Task: estimate the r2SCAN-L result for FeRuTaSc (space group F-43m, #216) (remark: doubtful).
Answer: ⟨vF⟩ 2.940 10⁵ m/s

Task: estimate the optB88-vdW result for Ca2PtAu (space group P4/mmm).
Answer: ⟨vF⟩ 6.724 10⁵ m/s

Q: What does DFT (LDA) give for AuZr3 (space group P4/mmm, #123) (remark: doubtful)?
A: The ⟨vF⟩ is 2.738 10⁵ m/s.

Q: What does DFT (r2SCAN) give for InNiY2 (space group P4/mmm, #123) (remark: doubtful)?
A: The ⟨vF⟩ is 4.809 10⁵ m/s.